Calculations on Li3Fe4CrO8 (space group C2/m, monoclinic) with DFT-HSE06 yield a calculated smallest direct band-gap energy Eg,dir of 0.80 eV.

Calculations on K2PbSeS (space group P21/m) with DFT-HSE06 yield a calculated smallest direct band-gap energy Eg,dir of 1.98 eV, a calculated band gap including spin-orbit coupling of 1.59 eV and a calculated direct band gap with SOC of 1.81 eV.